Computed values

## tetragonal gamma-lithium aluminium oxide(001), 4.7-Å-thick slab
HSE06@PBE results
conduction band minimum below the vacuum level: 2.25 eV

## ScBi2FeO6 (space group R3)
r²SCAN+rVV10 results
remark: not the ground state
V/N: 12.9 A^3/atom